Simulation summary

| compound | case | functional | Ga(central)–Sb(leaving) Wiberg index | IAO charge on the central Ga atom [e] | leaving Sb atom charge (IAO) [e] |
|---|---|---|---|---|---|
| the first intermediate in the aqueous cleavage of the Ga-Sb bond of Ga(OH)2(H2O)-SbH2 (a cluster model of GaSb) by H3PO4 | 3 further explicit waters, etchant at 1 mol/L, a path on which the metal first binds the new group; at this point: with the bond whole and a new group other than water on the metal | ωB97M-V/SMD//B3LYP-D4 | 1.03 | 0.96 | 0.19 |
| the second intermediate in the aqueous oxidation of the Ga-Sb bond of GaCl2(H2O)-SbH2 (a cluster model of GaSb) by Br2 | 3 further explicit waters, etchant at 1 mol/L, multistep oxidation; at this point: with the bond whole and no new group other than water on the metal after the oxidant has split | ωB97M-V/SMD//B3LYP-D4 | 0.71 | 0.81 | 0.84 |